Calculated properties

* Ta2O5 (space group Cmmm): r2SCAN+rVV10 density ρ 7.64 g/cm^3, E_compound − E_competing phases 35 meV atom⁻¹, atomisation energy per atom 7.51 eV per atom; vs experiment: Ta2O5 (rhombic): density 8.2 g/cm³, cohesive energy 7.1745 eV per atom (0 K)
* PrRh2IrB2 (space group Cccm): r2SCAN+rVV10 density ρ 11.47 g/cm^3, E_compound − E_competing phases 30 meV atom⁻¹, density of states at the Fermi energy 0.48 per eV per atom
* HBO2 (space group R-3m): HSE06 net magnetic moment μ 0.0 μ_B/atom
* Na3TlBr3Cl (space group Pm-3m): r2SCAN+rVV10 theoretical minimum direct band gap 2.28 eV